compound; system; functional; S-wave velocity of the polycrystalline material [km s⁻¹]; Debye temperature from elastic constants [K]; measured
hexagonal close-packed aluminium; started as hcp; LDA; 2.778; 370.7; Al (Fm-3m): transverse speed of sound = 3.04 km/s (approximate), Debye temperature = 398 K (representative value)
fcc copper; -; PBEsol; 2.525; 374.7; transverse speed of sound = 2325 m/s (293 K), Debye temperature = 320 K (calorimetric)